HSE06 hybrid DFT predicts that the vacancy-zirconium pair (VO–ZrHf) in monoclinic HfO2 (charge -1, spin 1/2, on the O site with 4 Hf at a mean 2.20 Å, about C1 symmetry, nucleus: Hf with 7 O at 2.04 to 2.25 Å, 5.74 Å from the atom with the most spin) (remark: hardly checked against measurements for such a metal; the orbital term is left out, and may be large; the isotropic part lacks core polarization) has a principal ¹⁷⁷Hf hyperfine value (smallest in size) of 15.4 MHz, a principal ¹⁷⁷Hf hyperfine value (middle in size) of 16.3 MHz and a principal ¹⁷⁷Hf hyperfine value (largest in size) of 16.8 MHz.